Computed values

the Σ5 (310)[001] symmetric tilt coincidence-site-lattice boundary in CsCl-type RuAl with P occupying the Ru site (0.84 nm² per solute atom) was studied in DFT (PBEsol) (remark: not checked against measurements), where its segregation energy at the most stable site, relative to a substitutional site in bulk RuAl (negative = favorable segregation) equals -2.33 eV.